Computed values

FeBa3SbO7 (space group I4mm, No. 107) | r2SCAN | avg. spin mag. moment per Fe (own + induced): 4.75 Bohr magnetons
NaCrGe2O6 (space group C2/c) | r2SCAN+U | avg. spin mag. moment per Cr (own + induced): 3 Bohr magnetons
WMnLaRbO6 (space group P2_1, No. 4) | r2SCAN+U | avg. spin mag. moment per Mn (own + induced): 5 Bohr magnetons
MnMg4S5 (space group C2/m, No. 12) | r2SCAN | avg. spin mag. moment per Mn (own + induced): 5 Bohr magnetons